First-principles data

formula  space group  system  functional  result
VFe4AlSi2  R-3m  -1.5% biaxial strain in the (10-10) plane  HSE06  calculated minimum direct band gap 1.685 eV; strain energy 9.288 meV atom⁻¹; mean in-plane normal stress in the tension-positive convention -9.636 GPa
GaAlNAs  P222₁  +2% isotropic strain within the (010) plane  r2SCAN  longest center-to-vertex distance in the Ga coordination polyhedron 2.122 Å; lattice strain perpendicular to the (010) planes -2.155 %